Computed values

crystal, system, theory, result
gas-phase protolysis Cu(acac)2 + HCl → Cu(acac)Cl + Hacac, "Hacac: acetylacetone (enol), acac: acetylacetonate", ωB97X-D3(BJ), first reactant's reacting Cu–O bond length 1.92 angstrom; BO_Mayer(Cu–O) of the reacting bond in reactant 1 1.16; Hirshfeld charge of Cu in the first reactant 0.65 e; length of the reacting H–Cl bond in the second reactant 1.28 angstrom; Mayer bond order of the reacting H-Cl bond in the second reactant 0.99
gaseous Cu(OEt)⁺, "doublet, cation of: ethoxocopper", ωB97X-D3(BJ), distance between Cu and O 1.884 angstrom